Simulation summary

- hexagonal LaBeSi (P63/mmc, #194): isotropic Eliashberg theory in PBEsol isotropic Eliashberg Tc 3.9 K
- NaCa2 (I4/mmm): isotropic Eliashberg theory in PBEsol isotropic Eliashberg Tc 0.0 K
- tetragonal Pt4Ag4Cd (I4/mmm, #139): isotropic Eliashberg theory in PBEsol isotropic Eliashberg Tc 0.0 K
- cubic MoReBe4 (F-43m, #216): isotropic Eliashberg theory in PBEsol isotropic Eliashberg Tc 0.0 K
- cubic BaNbO3: isotropic Eliashberg theory in r²SCAN isotropic Eliashberg Tc 0.0 K
- cubic Laves phase lanthanum dialuminide (Fd-3m, #227): isotropic Eliashberg theory in PBEsol isotropic Eliashberg Tc 2.9 K [measured: superconducting temperature 3.2 K]
- cubic niobium metal (Im-3m, #229): isotropic Eliashberg theory in r²SCAN isotropic Eliashberg Tc 16.5 K [measured: superconducting temperature 9.3 K (crystalline)]
- tetragonal Nb4CoGe (P4/mcc, #124): isotropic Eliashberg theory in r²SCAN isotropic Eliashberg Tc 3.9 K
- orthorhombic Li2PdH3 (Immm, #71): isotropic Eliashberg theory in PBEsol isotropic Eliashberg Tc 11.3 K
- cubic Sc3PbN (Pm-3m, #221): isotropic Eliashberg theory in PBEsol isotropic Eliashberg Tc 0.8 K
- tetragonal LiTi2TcIn2 (P4/mmm, #123): isotropic Eliashberg theory in PBEsol isotropic Eliashberg Tc 2.1 K